DFT results

* MoN$_5$TaW$_3$ (space group P3m1, #156), point defect Cl$_{N}$ (site 1 of 5), 1 out of 20: r2SCAN+D3(BJ)-ATM ΔE$_{sub}$ 5.27 eV
* Mo3N2 (space group R-3m), P substituting for N, 1 in 14: r2SCAN ΔE$_{sub}$ 1.80 eV
* NiPt$_2$Zn (space group P4/mmm, #123), point defect Co$_{Ni}$, 1 out of 8: MACE-MPA-0 (machine-learned potential) ΔE$_{sub}$ 0.29 eV
* ordered Cd$_{0.5}$Zn$_{0.5}$Te (space group P1, #1), point defect Cu$_{Zn}$ (site 1 of 3), 1 out of 6: LDA (remark: doubtful: it includes the strain energy of another functional's geometry) ΔE$_{sub}$ 1.07 eV
* AsCdSbSn (space group Cc, #9), point defect Mg$_{Cd}$, 1 out of 8: SevenNet-0 (machine-learned potential) ΔE$_{sub}$ -0.61 eV
* Cu$_3$Nb$_4$ (space group Cmmm, #65), point defect Pt$_{Cu}$, 1 out of 12: SevenNet-0 (machine-learned potential) ΔE$_{sub}$ -1.49 eV
* ScHfSb (space group P4/nmm), W substituting for Sc, 1 in 8: PBEsol ΔE$_{sub}$ 3.23 eV
* Au$_2$Ca$_5$ (space group P$\bar{1}$, #2), point defect Hf$_{Ca}$ (3-fold site), 1 out of 20: rMS-RPBEl (remark: doubtful: it includes the strain energy of another functional's geometry) ΔE$_{sub}$ 1.59 eV
* NaPt3O4 (space group Pm-3n), Sn substituting for Pt, 1 in 12: r2SCAN+rVV10 ΔE$_{sub}$ -1.97 eV
* NbPt$_3$ (space group P2$_1$/m, #11), point defect Bi$_{Nb}$ (site 2 of 2), 1 out of 8: PET-OMat-S (machine-learned potential) ΔE$_{sub}$ 2.79 eV
* V4Mo3 (space group R-3m), Mn substituting for V (site 1 of 2), 1 in 16: LDA (remark: doubtful: it includes the strain energy of another functional's geometry) ΔE$_{sub}$ -0.13 eV
* Cl$_6$NbRb (space group R$\bar{3}$m, #166), point defect I$_{Cl}$, 1 out of 24: PET-OMat-S (machine-learned potential) ΔE$_{sub}$ 1.07 eV
* GaGe$_7$Ti$_4$ (space group C2, #5), point defect Pb$_{Ge}$ (site 1 of 5), 1 out of 28: WC (remark: doubtful: it includes the strain energy of another functional's geometry) ΔE$_{sub}$ 1.66 eV
* 1T-PdTe$_2$, point defect N$_{Te}$, 1 out of 18: PET-OMAD-S (machine-learned potential) ΔE$_{sub}$ 3.85 eV
* GeInN$_3$Zn (space group P2$_1$, #4), point defect Al$_{Ge}$, 1 out of 6: HSE06 (remark: doubtful: it includes the strain energy of another functional's geometry) ΔE$_{sub}$ -0.03 eV
* Al$_3$In$_4$Sb$_7$ (space group Imm2, #44), point defect Cd$_{In}$ (site 2 of 2), 1 out of 8: HSE06 (remark: doubtful: it includes the strain energy of another functional's geometry) ΔE$_{sub}$ 0.80 eV
* Ac$_2$FeN$_3$ (space group Immm, #71), point defect O$_{N}$ (next to 2 Fe), 1 out of 18: HSE06 (remark: doubtful: it includes the strain energy of another functional's geometry) ΔE$_{sub}$ -3.15 eV
* Cr$_3$Hf$_2$Mn (space group R$\bar{3}$m, #166), point defect Ta$_{Hf}$, 1 out of 8: HSE06 ΔE$_{sub}$ -0.14 eV
* ordered Cd$_{0.75}$Zn$_{0.25}$Se$_{0.5}$Te$_{0.5}$ (space group Pm, #6), point defect Cu$_{Cd}$ (site 2 of 3), 1 out of 12: BEEF-vdW ΔE$_{sub}$ 1.51 eV
* HfZr2SnSe8 (space group P-3m1), V substituting for Hf, 1 in 4: optB88-vdW (remark: doubtful: it includes the strain energy of another functional's geometry) ΔE$_{sub}$ 2.62 eV
* Zr6BiSb (space group Pm-3), As substituting for Bi, 1 in 4: PBEsol ΔE$_{sub}$ -0.83 eV
* La2Ir4CuP3 (space group P-4m2), Sb substituting for P (5-fold site), 1 in 9: r2SCAN-L (remark: doubtful: it includes the strain energy of another functional's geometry) ΔE$_{sub}$ 0.97 eV
* Y6PAs5 (space group C2/m), Zr substituting for Y (site 1 of 2), 1 in 18: r2SCAN+SOC (remark: doubtful: it includes the strain energy of another functional's geometry) ΔE$_{sub}$ 1.02 eV
* Cl$_4$HgTi$_2$ (space group P$\bar{1}$, #2), point defect Se$_{Cl}$ (site 2 of 2), 1 out of 16: SevenNet-0 (machine-learned potential) (remark: doubtful: it includes the strain energy of another functional's geometry) ΔE$_{sub}$ 0.60 eV
* C$_2$InSSc$_4$ (space group P$\bar{6}$m2, #187), point defect Si$_{In}$, 1 out of 4: HSE06 ΔE$_{sub}$ 0.52 eV
* AgMo$_7$ (space group C2/m, #12), point defect Li$_{Ag}$, 1 out of 4: r2SCAN+SOC (remark: doubtful: it includes the strain energy of another functional's geometry) ΔE$_{sub}$ -0.56 eV
* As$_3$Ir (space group Im$\bar{3}$, #204), point defect Ni$_{Ir}$, 1 out of 8: PET-OMat-S (machine-learned potential) ΔE$_{sub}$ 0.94 eV
* PdPtSe$_2$Te$_2$ (space group Pc, #7), point defect P$_{Te}$ (next to 1 Pd, 2 Pt and 1 Se), 1 out of 8: PBEsol (remark: doubtful) ΔE$_{sub}$ 0.10 eV
* LaPS (space group Pnma), Si substituting for P, 1 in 8: r2SCAN ΔE$_{sub}$ 1.23 eV
* AuGa$_4$Y$_2$Zn$_3$ (space group C222, #21), point defect Al$_{Ga}$ (site 1 of 3), 1 out of 12: PET-OMAD-S (machine-learned potential) ΔE$_{sub}$ 0.08 eV
* IrTa (space group Pmma, #51), point defect Mo$_{Ta}$ (site 2 of 2), 1 out of 12: HSE06 ΔE$_{sub}$ 0.50 eV
* BiO$_6$Sr$_3$ (space group R$\bar{3}$, #148), point defect Sb$_{Bi}$ (site 2 of 2), 1 out of 4: HSE06 (remark: doubtful: it includes the strain energy of another functional's geometry) ΔE$_{sub}$ -2.76 eV